Simulation summary

When Sn₂Bi₂Te₂S₃ (Cm) is calculated with r²SCAN (remark: doubtful: the cell and its end members may not have kept one structure), the energy of mixing ΔE_mix (reference states: Sn₂Bi₂Te₅ and Sn₂Bi₂S₅, both in space group Cm) is 33.81 meV atom⁻¹.